Calculated properties

According to r²SCAN with spin-orbit coupling, InNbN2 in P63/mmc, No. 194 (temperature: 300, doping: 20) has a conductivity mass with 10²⁰ electrons per cm³ at 300 K of 0.51 mₑ, a peak power factor with electrons at 300 K for 10 fs of 14.9 μW/(cm K²), a peak power factor with electrons at 300 K for 10 fs along the best axis of 15.9 μW/(cm K²), a conductivity mass with 10²⁰ holes per cm³ at 300 K of 0.83 mₑ, a peak power factor with holes at 300 K for 10 fs of 4.3 μW/(cm K²) and a peak power factor with holes at 300 K for 10 fs along the best axis of 5.0 μW/(cm K²).